Calculated properties

## anatase TiO2 (space group I41/amd, No. 141), chromium at the titanium position (CrTi), charge -1, spin 3/2, about D2d symmetry, nucleus: Cr with 6 O at 1.97 to 1.98 Å, part of the defect and with the most spin
HSE06 hybrid DFT results
remark: not checked against measurements
eQV_zz/h at the ⁵³Cr nucleus: 3.21 MHz
EFG asymmetry (V_xx − V_yy)/V_zz: 0.00